First-principles data

At the r2SCAN level, the (120) surface of Sr2Cu3Ge5 (space group Ibam) shows a surface energy per unit area of 0.76 J m⁻². According to HSEsol, delta-SrSiO₃ has a theoretical bandgap of 6.23 eV. At the r2SCAN+rVV10 level, Ta5Ge3 (space group I4/mcm) shows a total magnetic moment per atom of 0.00 μB/atom. At the r2SCAN level, orthorhombic Pd₅Au₃ (space group Cmmm, No. 65) shows a compression modulus of 173 GPa. According to the study of a defect in HSE06 (in r2SCAN+rVV10's lattice), Cu on Mo's site in I-Cu2MoS4 (space group I-42m) has a donor ionisation energy EC − ED calculated with HSE06 of 1.78 eV, an EA − E_VBM of the defect (HSE06) of 1.22 eV and a HSE06-calculated depth ΔE of the deepest defect level from the closer of Ec and Ev of 0.77 eV. At the r2SCAN+rVV10 level, cubic ScN (no spin) shows an enthalpy of formation of -2.26 eV atom⁻¹. In experiments on ScN (Fm-3m), the formation enthalpy is -75 kcal/mol, or -1.63 eV/atom (298 K). According to r2SCAN, a (101̄7)-oriented rhombohedral PbZnIn₂O₆ surface (space group R3, No. 146) (remark: may be polar) has a surface energy per unit area of 1.14 J m⁻². According to PBE0, triclinic MnZr₁₅O₃₂ (space group P1, No. 1) has a D_calc of 6.04 g/cm3 and a signed distance to the hull of all other phases (positive above) of 49 meV atom⁻¹. According to r2SCAN+rVV10, MgHgZn2S4 (space group I-42m) has a V/N of 21.5 Å3/atom. At the r2SCAN level, a (211)-oriented B2 TiOs surface (space group Pm3̄m, No. 221) shows a vacuum work function of 3.81 eV. According to r2SCAN, La2ZrN3 (space group P-3m1) has a V/N of 15.8 Å3/atom. According to r2SCAN, a (110)-oriented tetragonal Cu₈Ag surface (space group I4/mmm, No. 139) has a r2SCAN-calculated energy of nondissociative adsorption of H₂O of -0.36 eV.